DFT results

| Crystal | Space group | System | Method | Remark | Result |
|---|---|---|---|---|---|
| TiSi2-type TiGe2 | - | (100) surface plane, thickness t = 5.1 Å | PBE | - | work function 4.6 eV |
| PdNiGeSi | Pmn21 | - | SevenNet-0 (machine-learned potential) | doubtful: it relaxed to a cell whose proportions differ from the given one's by over 8% | energy of formation -0.4 eV per atom |
| L10 MnGa | P4/mmm | (110) surface, 9.4 Å film | PBEsol | - | net moment 1.3 μB per atom |
| HAl5O8 | P63mc | Sn substituting for Al (site 2 of 3), 1 in 10 | PBE | doubtful | net spin moment of the cell 0.125 μB; largest spin moment on one atom 0.020 μB |
| InPb | R-3m | (11-20) surface plane, thickness t = 10.5 Å | PBE | - | work function 3.8 eV |
| defect chalcopyrite CdAl2Te4 | I-4 | neutral aluminum vacancy defect (VAl) (site 1 of 2), 35-atom cell, chemical potentials of the pure elements | MACE-MPA-0 (machine-learned potential) | - | defect formation energy 2.4 eV |
| InGa5Te6 | Cm | - | PBE0@PBE | - | computed smallest direct gap 1.795 eV |
| ordered Hf0.5Zr0.5O2 | P21/m | (010) surface plane, thickness t = 5.4 Å | HSE06@PBE | - | ionization potential 7.1 eV |
| Sc4O3S3 | R32 | - | PBE | - | mean electron mass 1.96 electron masses |
| ordered Mg0.4Zn0.6O | R3m | - | rigid-ion Morse (force field) | - | shear modulus (Hill average) 34.52 GPa; Young's modulus (Hill average) 95.62 GPa; elastic constant C11 207.4 GPa; elastic constant C12 112.8 GPa; elastic constant C13 95.39 GPa; elastic constant C33 224.3 GPa |
| ordered In0.5Al0.5N | R-3m | - | PET-OMat-S (machine-learned potential) | - | shear modulus (Hill average) 118.4 GPa; Young's modulus (Hill average) 293.8 GPa |
| LuCu5 | I-4m2 | neutral Lu-on-Cu antisite (6-fold site), under -2% of biaxial strain in the (001) plane, 24-atom cell, Cu-rich | PBEsol | - | defect formation energy 2.7 eV |
| β-Ge3N4 | P63/m | oxygen on the nitrogen site (ON) (site 1 of 2), 1/16 substitution | WC | doubtful: it includes the strain energy of another functional's geometry | substitution energy -0.3 eV |
| CuSnO2 | P4mm | free-standing 2D crystal, N = 4 layers | PBE+D3(BJ) | doubtful | work function 5.0 eV |
| ordered Zn0.25Cd0.75Se | P-43m | neutral hydrogen interstitial defect (H_i), 32-atom cell, chemical potentials of the pure elements | PBE+D3(BJ) | doubtful: it includes the strain energy of another functional's geometry | defect formation energy 1.8 eV |
| ZrTi3Mo4Si8 | C2 | niobium on the molybdenum site (NbMo) (next to 6 Si and 6 Ti), 1/8 substitution | PBEsol | - | lattice constant a 5.906 Å; lattice constant b 10.29 Å; lattice constant c 8.459 Å; mean distance from the doped site to its 12 nearest neighbours 2.803 Å; change in volume per atom 0.670 % |